{"formula": "GeSeS", "sg": "P21/c", "xc": "r2SCAN+rVV10", "elastic constant (C11) [GPa]": 27.9, "elastic constant (C12) [GPa]": 8.4, "elastic constant (C13) [GPa]": 2.7, "elastic constant (C22) [GPa]": 24.1, "elastic constant (C23) [GPa]": 17.1, "elastic constant (C33) [GPa]": 63.4}
{"formula": "BaS6", "sg": "Pbca", "xc": "r2SCAN+rVV10 shifted to the HSE06 gap", "calculated onset above band gap [eV]": 0.09, "onset of direct absorption at 10 per μm [eV]": 2.19, "efficiency of an ideal solar cell 0.5 μm thick by direct absorption [%]": 21.4}
{"formula": "C10H6N2O4", "sg": "C2/c", "xc": "r2SCAN+rVV10", "electron effective mass [m_e]": 4.90}
{"formula": "TaSeAt", "sg": "F-43m", "xc": "r2SCAN+rVV10", "mean Bader charge (Ta) [e]": 1.30, "mean Bader charge (Se) [e]": -0.87, "mean Bader charge (At) [e]": -0.43}
{"formula": "Ti3FeIr2Ga2Al", "sg": "Amm2", "xc": "r2SCAN", "nearest neighbours (Fe–Al) [Å]": 2.44, "nearest neighbours (Fe–Ga) [Å]": 2.45, "nearest neighbours (Ir–Al) [Å]": 2.53, "nearest neighbours (Ti–Fe) [Å]": 2.67}
{"formula": "CeNb2VO8", "sg": "Cmmm", "xc": "r2SCAN+U", "nearest neighbours (Nb–O) [Å]": 1.94, "nearest neighbours (V–O) [Å]": 1.99, "nearest neighbours (Ce–O) [Å]": 2.29}
{"formula": "Y3Ni7B2", "sg": "P63/mmc", "xc": "r2SCAN", "states at the Fermi level per eV per atom of its element (Y 4d)": 0.46, "states at the Fermi level per eV per atom of its element (Ni 3d)": 0.43, "states at the Fermi level per eV per atom of its element (B 2p)": 0.30}
{"formula": "NiFeCrO4", "sg": "P4122", "xc": "HSE06", "calculated least direct gap [eV]": 3.30}
{"formula": "Ag2Mn3V3O12", "sg": "C2/c", "xc": "r2SCAN+U", "electrons per atom (filled shells, O 2p)": 4.9, "band centre from the valence band top (filled shells, O 2p) [eV]": -4.07}
{"formula": "Sc6Bi5Sb", "sg": "C2/m", "xc": "r2SCAN+rVV10", "unscreened plasma energy of free electrons [eV]": 2.59, "lowest plasmon [eV]": 15.39, "sunlight absorbed by an opaque piece [%]": 54, "daylight through a 10 nm film [%]": 26, "width of hyperbolic range [eV]": 0.00, "mean interband ε2 from 800 to 2500 nm": 13}
{"formula": "Ba6Cu2Sn7", "sg": "C2/m", "xc": "r2SCAN", "states at the Fermi level [per eV per atom]": 0.61}
{"formula": "KLiTcBr6", "sg": "P-31c", "xc": "r2SCAN+rVV10", "magnetic moment [μB/atom]": 0.0}
{"formula": "Ti6Mo2Zn", "sg": "C2/m", "xc": "r2SCAN", "states at the Fermi level [per eV per atom]": 0.86}
{"formula": "Co2AsTe", "sg": "P-6m2", "xc": "r2SCAN", "resistivity times mean free path along worst axis [×10⁻¹⁶ Ω m²]": 15.7, "spin polarisation of current [%]": 52}
{"formula": "CeSeF", "sg": "P4/nmm", "xc": "HSE06", "calculated least direct gap [eV]": 1.89}
{"formula": "La2Y3ScTe6", "sg": "C2/m", "xc": "r2SCAN+rVV10", "reflectance (450 nm) [%]": 14, "reflectance (550 nm) [%]": 18, "reflectance (633 nm) [%]": 34, "reflectance (650 nm) [%]": 36}
{"formula": "Pd5Ge", "sg": "C2/m", "xc": "r2SCAN", "shear modulus [GPa]": 39.4, "Young's modulus [GPa]": 110, "Poisson ratio": 0.39, "density [g/cm³]": 11.2, "hydrostatic bulk modulus [GPa]": 171, "universal anisotropy index": 4.3}
{"formula": "Ca3GaGe3", "sg": "Imm2", "xc": "r2SCAN", "unscreened plasma energy of free electrons [eV]": 3.12, "least unscreened plasma energy over polarisations [eV]": 1.79, "lowest plasmon [eV]": 13.32, "sunlight absorbed by an opaque piece [%]": 57, "daylight through a 10 nm film [%]": 36, "width of hyperbolic range [eV]": 0.40}
{"formula": "CaSbTe2", "sg": "P4/mmm", "xc": "r2SCAN+rVV10", "nearest neighbours (Ca–Te) [Å]": 3.15, "nearest neighbours (Sb–Te) [Å]": 3.15}
{"formula": "Pb2PoI2", "sg": "R-3m", "xc": "r2SCAN+rVV10", "hole mass (in the ab plane) [m_e]": 0.53, "hole mass (along c) [m_e]": 1.5}
{"formula": "ZrNbZn6", "sg": "P4/mmm", "xc": "r2SCAN", "bulk modulus [GPa]": 120}
{"formula": "C4H10Cl3N2O2U", "sg": "P-1", "xc": "r2SCAN+rVV10", "energy above hull [meV/atom]": 238, "cohesive energy [eV/atom]": 4.35, "density [g/cm³]": 2.77, "formation energy with spin-orbit coupling [eV/atom]": -0.736}
{"formula": "LaNiRhGaSn", "sg": "P4/nmm", "xc": "r2SCAN", "electrons per atom (filled shells, Rh 4d)": 8.4, "band centre from the Fermi level (filled shells, Rh 4d) [eV]": -2.43, "electrons per atom (filled shells, Ga 4s)": 1.2, "band centre from the Fermi level (filled shells, Ga 4s) [eV]": -6.32, "electrons per atom (filled shells, Ga 4p)": 2.2, "band centre from the Fermi level (filled shells, Ga 4p) [eV]": -2.67}
{"formula": "TiTa5", "sg": "Cmmm", "xc": "r2SCAN", "elastic constant (C11) [GPa]": 257, "elastic constant (C12) [GPa]": 135, "elastic constant (C13) [GPa]": 150, "elastic constant (C22) [GPa]": 257, "elastic constant (C23) [GPa]": 143, "elastic constant (C33) [GPa]": 243}